Calculated properties

monoclinic scandium gallium nitride Sc₂GaN₃ [C2/m]
functional: DD-r²SCANH
theoretical lowest direct bandgap: 2.232 eV

orthorhombic Ir-Ni-Cu-Al compound Ir₂NiCuAl₄ [Cmmm]
functional: AM05
density of electronic states g(E) within roughly 0.2 eV on either side of the Fermi level: 0.293 states/eV per atom

RbKNaP [P63mc]
functional: HISS
remark: without LO-TO splitting
maximum zone-center phonon frequency (no LO-TO splitting): 192 cm-1

trigonal BaSrSi₈O₁₈ [P312]
functional: rigid-ion Morse (force field)
polycrystalline transverse sound velocity: 3.301 km s⁻¹
Debye characteristic temperature from elastic data: 473.2 K

monoclinic Cu₂CdGeSeTe₃ [Cm], +1.5% biaxial strain in (001), no Poisson relaxation
functional: GGA-PBEsol
density of electronic states g(E) within roughly 0.2 eV on either side of the Fermi level: 0.065 states/eV per atom
strain energy Es: 4.438 meV per atom
avg. in-plane stress (+ = tension): 1.717 GPa

cubic K₃SeO₄H [P-43m]
functional: r²SCAN+D4
CBM effective mass: 1.72 m0

orthorhombic Mg-Al compound MgAl [Cmcm]
functional: MS0
remark: doubtful: it relaxed to a cell whose proportions differ from the given one's by over 8%
density of electronic states g(E) within roughly 0.2 eV on either side of the Fermi level: 0.368 states/eV per atom
mean magnitude of the group velocity on the Fermi surface: 10.21 10⁵ m/s

orthorhombic Y-Hf-In compound Y₂HfIn₂ [Immm]
functional: GGA-PBEsol
wavenumber of the lowest-lying optical phonon at the Brillouin zone centre (negative if imaginary): 40.64 cm-1
electron-phonon coupling constant λ: 0.429
300 K electron mean free path: 3.056 nm

trigonal magnesium aluminum silicide MgAl₂Si₂ [P-3m1]
functional: vdW-DF-cx
density of electronic states g(E) within roughly 0.2 eV on either side of the Fermi level: 0.171 states/eV per atom

monoclinic B₃AlSb₄ [Pm]
functional: PET-OMat-S+D3(BJ) (machine-learned potential)
remark: without LO-TO splitting
maximum zone-center phonon frequency (no LO-TO splitting): 578 cm-1

211 MAX phase V₂AlC, uniaxial strain ∥ [11-20]: -1%
functional: PET-MAD-S 1.6 (machine-learned potential)
remark: without LO-TO splitting
maximum zone-center phonon frequency (no LO-TO splitting): 709 cm-1

monoclinic titanium selenide TiSe₃ [P2₁/m], shear strain of +3.6% between the [010] and [100] directions
functional: GFN1-xTB (tight binding)
remark: doubtful
density of electronic states g(E) within roughly 0.2 eV on either side of the Fermi level: 0.227 states/eV per atom
strain energy Es: 1.425 meV per atom
shear component of the stress tensor: 0.663 GPa

monoclinic strontium zinc cadmium oxide Sr₂Zn₃CdO₆ [C2]
functional: GW (G0W0@PBEsol)
theoretical lowest direct bandgap: 2.098 eV

hexagonal YHBrI [P6₃mc], uniaxial strain ∥ [0001]: +2%
functional: rVV10
remark: without LO-TO splitting
maximum zone-center phonon frequency (no LO-TO splitting): 986 cm-1

monoclinic SnSi₄GeC₄ [Cm]
functional: GGA-PBEsol
V/N: 13 Å³ per atom

tetragonal Ta-Nb-Mn compound TaNbMn₂ [P4/mmm], at the lattice parameters of HfNbMn₂
functional: GGA-PBEsol
remark: without LO-TO splitting
maximum zone-center phonon frequency (no LO-TO splitting): 266 cm-1

rhombohedral barium bismuth zirconium oxide BaBi₂ZrO₆ [R-3], pressurized to 4.5 GPa
functional: GLLB-SC
theoretical lowest direct bandgap: 5.008 eV

tetragonal potassium sodium cadmium sulfide KNaCdS₂ [I-4m2]
functional: r²SCAN
remark: without LO-TO splitting
maximum zone-center phonon frequency (no LO-TO splitting): 296 cm-1

trigonal GeSi₇ [P3m1], -1.5% biaxial strain in (10-10), no Poisson relaxation
functional: DFT-LDA
strain energy Es: 6.951 meV per atom
avg. in-plane stress (+ = tension): -3.738 GPa

cubic hafnium tantalum arsenide Hf₃TaAs [Pm-3m]
functional: vdW-DF
wavenumber of the lowest-lying optical phonon at the Brillouin zone centre (negative if imaginary): -84.20 cm-1

triclinic ZnCdSb₂P₂ [P1]
functional: MACE-MPA-0 (machine-learned potential)
frequency of the highest optical mode at Γ in the computed cell: 332.1 cm-1
formation energy referenced to the C2 phases of CdSbP and ZnSbP: 2.669 meV per atom

cubic Rb-Sr-Mg-In compound RbSrMgIn [F-43m]
functional: DFT-LDA
density of electronic states g(E) within roughly 0.2 eV on either side of the Fermi level: 0.978 states/eV per atom
mean magnitude of the group velocity on the Fermi surface: 3.917 10⁵ m/s

Sc2HfCu [P4/mmm], +1% uniaxial strain along [001], other dimensions held
functional: HSE
wavenumber of the lowest-lying optical phonon at the Brillouin zone centre (negative if imaginary): 57.75 cm-1

orthorhombic CrFeCoGaC [Pmmm]
functional: HSE
theoretical band-gap energy: 0.0 eV